Calculations on an O atom (bonded to 2 In and 1 Ga; 3.54 Å from the defect) at an O vacancy (charge 0; the missing O was bonded to 3 In and 1 Zn; nearest metals In at 1.7 Å, Zn at 1.7 Å, In at 2.3 Å, In at 2.6 Å and Ga at 3.6 Å) in am-InGaZnO4 with DFT-r2SCAN (remark: not checked against measurements; a learned potential made the glass; with the core hole its sign may differ) yield an initial-state oxygen 1s core-electron binding energy minus its mean value in the film without defects of -0.15 eV and an initial-state O 1s core-level binding energy shift relative to the same atom in the defect-free structure of -0.05 eV.